[PBEsol+D3(BJ)] Bi1 Sb1 Se3 [R3m], 2D sheet, 2 layers (remark: doubtful): ionization potential (IP) = 5.42 eV